Calculated properties

[PBEsol+DMFT] tetragonal Co-Pt-Zn compound Co4Pt5Zn (110) surface (No. 123), 3.8 Å film: maximum PM-phase persistent d-shell moment = 1.898 μ_B, largest instantaneous d-electron local moment = 2.014 μ_B